Computed values

With r2SCAN, we obtain for gold-197 Mössbauer spectra of CaMg2Au2 [I4/mmm] an Au quadrupole splitting of -2.12 mm/s, a gold electric field gradient (V_zz) of -19.9 ×10²¹ V/m² and an asymmetry parameter of the electric field gradient at Au of 0.00.
With r2SCAN, we obtain for the 197Au Mössbauer spectrum of Y2Au2Ga3 [C2/m] an Au quadrupole splitting of -2.07 mm/s, a gold electric field gradient (V_zz) of -17.0 ×10²¹ V/m² and an asymmetry parameter of the electric field gradient at Au of 0.96.
With r2SCAN+rVV10, we obtain for gold-197 Mössbauer spectra of K8AuI3Br4 [R-3m] an Au quadrupole splitting of 0.26 mm/s, a gold electric field gradient (V_zz) of 2.46 ×10²¹ V/m² and an asymmetry parameter of the electric field gradient at Au of 0.00.
Calculations on the 197Au Mössbauer spectrum of KNa2AuO2 [Pnnm] with r2SCAN yield an Au quadrupole splitting of -5.83 mm/s, a gold electric field gradient (V_zz) of -54.9 ×10²¹ V/m² and an asymmetry parameter of the electric field gradient at Au of 0.06.
With r2SCAN, we obtain for gold-197 Mössbauer spectra of SrAuIn5 [P4/mmm] an Au quadrupole splitting of 0.18 mm/s, a gold electric field gradient (V_zz) of 1.70 ×10²¹ V/m² and an asymmetry parameter of the electric field gradient at Au of 0.00.
With r2SCAN+rVV10, we obtain for the 197Au Mössbauer spectrum of C18H16AuCl2N2P [P-1] an Au quadrupole splitting of -6.07 mm/s, a gold electric field gradient (V_zz) of -57.1 ×10²¹ V/m² and an asymmetry parameter of the electric field gradient at Au of 0.13.
With r2SCAN, we obtain for gold-197 Mössbauer spectra of ThAu [Cmcm] an Au quadrupole splitting of 2.65 mm/s, a gold electric field gradient (V_zz) of 24.0 ×10²¹ V/m² and an asymmetry parameter of the electric field gradient at Au of 0.50.
Calculations on the 197Au Mössbauer spectrum of Au6In2Ga [P-3m1] with r2SCAN yield an Au quadrupole splitting of 3.05 mm/s, a gold electric field gradient (V_zz) of 27.2 ×10²¹ V/m² and an asymmetry parameter of the electric field gradient at Au of 0.59.
Calculations on iridium-193 Mössbauer spectra of CaIrIn2Al2 [Pmma] with r2SCAN yield an Ir quadrupole splitting of -0.35 mm/s, an iridium electric field gradient (V_zz) of -2.25 ×10²¹ V/m² and an asymmetry parameter of the electric field gradient at Ir of 0.17.
With r2SCAN, we obtain for iridium-193 Mössbauer spectra of CaTiNbIr2 [I-4m2] an Ir quadrupole splitting of -3.95 mm/s, an iridium electric field gradient (V_zz) of -25.5 ×10²¹ V/m² and an asymmetry parameter of the electric field gradient at Ir of 0.13.
With r2SCAN, we obtain for iridium-193 Mössbauer spectra of InIr2O6 [P21/m] an Ir quadrupole splitting of -4.05 mm/s, an iridium electric field gradient (V_zz) of -25.4 ×10²¹ V/m² and an asymmetry parameter of the electric field gradient at Ir of 0.45.
With r2SCAN, we obtain for iridium-193 Mössbauer spectra of IrPtB [P21/m] an Ir quadrupole splitting of 0.58 mm/s, an iridium electric field gradient (V_zz) of 3.52 ×10²¹ V/m² and an asymmetry parameter of the electric field gradient at Ir of 0.67.
Calculations on the 197Au Mössbauer spectrum of Sr2LaAu2 [P4/mbm] with r2SCAN yield an Au quadrupole splitting of -0.80 mm/s, a gold electric field gradient (V_zz) of -6.95 ×10²¹ V/m² and an asymmetry parameter of the electric field gradient at Au of 0.73.
With r2SCAN, we obtain for gold-197 Mössbauer spectra of Mg5Au3In [P63/mcm] an Au quadrupole splitting of 1.32 mm/s, a gold electric field gradient (V_zz) of 10.8 ×10²¹ V/m² and an asymmetry parameter of the electric field gradient at Au of 0.99.
Calculations on the 197Au Mössbauer spectrum of Ba2SrCaAu [P4/mmm] with r2SCAN yield an Au quadrupole splitting of -1.39 mm/s, a gold electric field gradient (V_zz) of -13.1 ×10²¹ V/m² and an asymmetry parameter of the electric field gradient at Au of 0.00.
Calculations on the 197Au Mössbauer spectrum of MnAuTe4 [C2/m] with r2SCAN+rVV10 yield an Au quadrupole splitting of -2.39 mm/s, a gold electric field gradient (V_zz) of -22.4 ×10²¹ V/m² and an asymmetry parameter of the electric field gradient at Au of 0.15.
With r2SCAN, we obtain for gold-197 Mössbauer spectra of Sr2Ag3AuIn4 [P-4m2] an Au quadrupole splitting of 0.29 mm/s, a gold electric field gradient (V_zz) of 2.78 ×10²¹ V/m² and an asymmetry parameter of the electric field gradient at Au of 0.00.
With r2SCAN, we obtain for gold-197 Mössbauer spectra of EuAu2Si2 [I4/mmm] an Au quadrupole splitting of -0.92 mm/s, a gold electric field gradient (V_zz) of -8.68 ×10²¹ V/m² and an asymmetry parameter of the electric field gradient at Au of 0.01.
With r2SCAN, we obtain for the 197Au Mössbauer spectrum of La4AuGeO [Cmcm] an Au quadrupole splitting of 3.87 mm/s, a gold electric field gradient (V_zz) of 36.5 ×10²¹ V/m² and an asymmetry parameter of the electric field gradient at Au of 0.01.
Calculations on iridium-193 Mössbauer spectra of Cr2Ni6Ir [Fmmm] with r2SCAN yield an Ir quadrupole splitting of -1.46 mm/s, an iridium electric field gradient (V_zz) of -9.45 ×10²¹ V/m² and an asymmetry parameter of the electric field gradient at Ir of 0.00.
Calculations on gold-197 Mössbauer spectra of Na2BiAuCl6 [P1] with r2SCAN+rVV10 yield an Au quadrupole splitting of -3.73 mm/s, a gold electric field gradient (V_zz) of -34.8 ×10²¹ V/m² and an asymmetry parameter of the electric field gradient at Au of 0.24.
Calculations on iridium-193 Mössbauer spectra of TaIrCu [Imm2] with r2SCAN yield an Ir quadrupole splitting of 2.12 mm/s, an iridium electric field gradient (V_zz) of 12.8 ×10²¹ V/m² and an asymmetry parameter of the electric field gradient at Ir of 0.67.
Calculations on gold-197 Mössbauer spectra of Sc5Au3 [P63/mcm] with r2SCAN yield an Au quadrupole splitting of 1.64 mm/s, a gold electric field gradient (V_zz) of 14.8 ×10²¹ V/m² and an asymmetry parameter of the electric field gradient at Au of 0.55.
With r2SCAN+rVV10, we obtain for the 197Au Mössbauer spectrum of Rb3KAu6S5 [P31m] an Au quadrupole splitting of -5.65 mm/s, a gold electric field gradient (V_zz) of -53.2 ×10²¹ V/m² and an asymmetry parameter of the electric field gradient at Au of 0.11.
With r2SCAN, we obtain for the 197Au Mössbauer spectrum of Ca2AgAu [Amm2] an Au quadrupole splitting of 1.48 mm/s, a gold electric field gradient (V_zz) of 13.5 ×10²¹ V/m² and an asymmetry parameter of the electric field gradient at Au of 0.49.
Calculations on the 197Au Mössbauer spectrum of Ag4AuO4 [I4/m] with r2SCAN yield an Au quadrupole splitting of 1.59 mm/s, a gold electric field gradient (V_zz) of 14.9 ×10²¹ V/m² and an asymmetry parameter of the electric field gradient at Au of 0.00.
With r2SCAN+rVV10, we obtain for gold-197 Mössbauer spectra of C18H20Au2N8 [P-1] an Au quadrupole splitting of -9.69 mm/s, a gold electric field gradient (V_zz) of -91.3 ×10²¹ V/m² and an asymmetry parameter of the electric field gradient at Au of 0.07.
With r2SCAN, we obtain for gold-197 Mössbauer spectra of AuGaO2 [P63/mmc] an Au quadrupole splitting of -1.82 mm/s, a gold electric field gradient (V_zz) of -17.1 ×10²¹ V/m² and an asymmetry parameter of the electric field gradient at Au of 0.00.
With r2SCAN, we obtain for gold-197 Mössbauer spectra of Nb2Au [I4/mmm] an Au quadrupole splitting of -2.30 mm/s, a gold electric field gradient (V_zz) of -21.7 ×10²¹ V/m² and an asymmetry parameter of the electric field gradient at Au of 0.00.
Calculations on the 197Au Mössbauer spectrum of La4AuIn [P21/m] with r2SCAN yield an Au quadrupole splitting of 3.59 mm/s, a gold electric field gradient (V_zz) of 33.2 ×10²¹ V/m² and an asymmetry parameter of the electric field gradient at Au of 0.32.
With r2SCAN+rVV10, we obtain for gold-197 Mössbauer spectra of Ca4AuBi2 [R-3m] an Au quadrupole splitting of 0.02 mm/s.
Calculations on gold-197 Mössbauer spectra of Y3IrAu2Zn3 [P-62m] with r2SCAN yield an Au quadrupole splitting of 0.88 mm/s, a gold electric field gradient (V_zz) of 8.26 ×10²¹ V/m² and an asymmetry parameter of the electric field gradient at Au of 0.00.